First-principles data

NbFeNiO4F2 (space group Pm) by r2SCAN+U => density 5.09 g/cm³, energy above competing phases 34 meV/atom
FeRbO2 (space group P6322) by r2SCAN+U => density 4.17 g/cm³, energy above competing phases 84 meV/atom